DFT results

SrPtBe in P213 / r2SCAN / mass per unit volume: 7.69 g/cc / ΔE vs. competing phases: 77 meV/atom / cohesive energy of the solid: 4.40 eV per atom / electronic DOS g(E<sub>F</sub>): 0.49 per eV per atom
K2NiF4-type calcium orthogermanate / HSE06 / computed VBM–CBM gap: 5.1 eV
orthorhombic Bi1 Cs2 H1 in #62 / r2SCAN / ΔH<sub>f</sub>: -0.4 eV per atom
trigonal C1 Cl2 Mo2 in #164 / HSE06 / computed VBM–CBM gap: 1.2 eV
cubic Cl6 Li1 Sc1 Tl2 in #225 / HSE06 / computed VBM–CBM gap: 5.1 eV
HfTi2S6 in C2/m / an independent-particle absorption spectrum (r²SCAN+D4, shifted to HSE06's gap) / electronic contribution to the relative permittivity at the independent-particle level: 10.99 / polarization-dependent absorption edge shift: 0.25 eV / linear absorption coefficient at a wavelength of 1550 nm: 0.00 per μm / computed energy of the absorption threshold above the fundamental gap: 0.31 eV
hexagonal As1 Ni2 Sn1 in #187 / r2SCAN / ΔH<sub>f</sub>: -0.2 eV per atom
hexagonal lanthanum monobromide (LaBr) in #194 / r²SCAN+rVV10 / average volume per atom: 28 A^3/atom
tetragonal Br1 H3 I2 Sr3 in #129 / r²SCAN+rVV10 / average volume per atom: 24 A^3/atom
cubic Cu1 F6 Rb2 Rh1 in #225 / HSE06 / computed VBM–CBM gap: 1.6 eV
hexagonal B4 P3 Ti1 V4 in #187 / r2SCAN / electron-phonon resistivity at 300 K: 19 μΩ cm
hexagonal Ba1 Tl5 in #191, wavelength: 250, thickness: 10 / PBEsol / CIE b*: 0.00 / chroma in the L*a*b* color space: 2 / solar-weighted absorptance of a planar surface: 24 % / T<sub>vis</sub> (daylight, 10 nm thick film): 26 % / photon-energy span of the hyperbolic band: 0.00 eV / absolute reflectance anisotropy between polarizations at 250 nm: 12 points